Calculated properties

Compound; Space group; Method; Result
MgPd5Te; P4/mmm; r²SCAN; "width of the photon-energy interval showing hyperbolic behaviour 0.00 eV; chroma in the L*a*b* color space 3.5; L* 83; a* 0.00; b* 3; smallest principal plasma frequency ħω_p 3.00 eV"
ThMg; P4/nmm; r²SCAN; "width of the photon-energy interval showing hyperbolic behaviour 0.00 eV; chroma in the L*a*b* color space 2; L* 89; a* 1; b* 1; smallest principal plasma frequency ħω_p 3.88 eV"
Ga₃Cu₂Ca; P6/mmm; r²SCAN; "width of the photon-energy interval showing hyperbolic behaviour 0.00 eV; chroma in the L*a*b* color space 10; L* 81.1; a* 9; b* 4; smallest principal plasma frequency ħω_p 6.10 eV"
Mn3Si; Fm-3m; r²SCAN; "width of the photon-energy interval showing hyperbolic behaviour 0.00 eV; chroma in the L*a*b* color space 7; L* 73.1; a* -2; b* -7; smallest principal plasma frequency ħω_p 3.15 eV"
Hg₃SeS₂; Imm2; r2SCAN+rVV10; "width of the photon-energy interval showing hyperbolic behaviour 0.00 eV; chroma in the L*a*b* color space 4; L* 61; a* -1; b* -4; solar absorptance αs (flat surface) 72 %"
D022 Al₃Ti; -; r²SCAN; "width of the photon-energy interval showing hyperbolic behaviour 0.00 eV; chroma in the L*a*b* color space 6; L* 79.4; a* -5; b* 2; smallest principal plasma frequency ħω_p 4.14 eV"
Sn₂Cu₅Te₇; C2; r2SCAN+rVV10; "width of the photon-energy interval showing hyperbolic behaviour 0.00 eV; chroma in the L*a*b* color space 4; L* 60.5; a* 1; b* -4; smallest principal plasma frequency ħω_p 2.10 eV"
Pd₆NbMg; Fm3̄m; r²SCAN; "width of the photon-energy interval showing hyperbolic behaviour 0.00 eV; chroma in the L*a*b* color space 8; L* 81; a* 5; b* -7; smallest principal plasma frequency ħω_p 4.06 eV"
ordered HfGe₀.₅Si₀.₅; Amm2; r²SCAN; "width of the photon-energy interval showing hyperbolic behaviour 0.00 eV; chroma in the L*a*b* color space 1; L* 75; a* 1; b* 1; smallest principal plasma frequency ħω_p 3.31 eV"
BiAg₃Te₄; C2/m; r2SCAN+rVV10; "width of the photon-energy interval showing hyperbolic behaviour 0.00 eV; chroma in the L*a*b* color space 2; L* 82; a* -2; b* -1; smallest principal plasma frequency ħω_p 2.79 eV"
BiPbIn; Pnma; r2SCAN+rVV10; "width of the photon-energy interval showing hyperbolic behaviour 0.00 eV; chroma in the L*a*b* color space 1; L* 90.8; a* 0.00; b* -1; smallest principal plasma frequency ħω_p 4.99 eV"
HgPm₄S₂; Cmcm; r2SCAN+rVV10; "width of the photon-energy interval showing hyperbolic behaviour 0.00 eV; chroma in the L*a*b* color space 7; L* 73; a* 0.00; b* 7; smallest principal plasma frequency ħω_p 1.54 eV"
FeTi₄; I4/m; r2SCAN+rVV10; "width of the photon-energy interval showing hyperbolic behaviour 0.00 eV; chroma in the L*a*b* color space 2; L* 79; a* 2; b* 2; smallest principal plasma frequency ħω_p 2.96 eV"
CoSc₃Si₃; C2/m; r²SCAN; "width of the photon-energy interval showing hyperbolic behaviour 0.00 eV; chroma in the L*a*b* color space 1; L* 72; a* 0.00; b* -1; smallest principal plasma frequency ħω_p 1.19 eV"
AlZr₃C₂ MAX phase; -; r2SCAN+rVV10; "width of the photon-energy interval showing hyperbolic behaviour 0.00 eV; chroma in the L*a*b* color space 1; L* 73; a* -1; b* 0.0; smallest principal plasma frequency ħω_p 1.73 eV"
Mo3Pd2N; P4132; r²SCAN; "width of the photon-energy interval showing hyperbolic behaviour 0.00 eV; chroma in the L*a*b* color space 1; L* 84.6; a* 1; b* 1; smallest principal plasma frequency ħω_p 1.48 eV"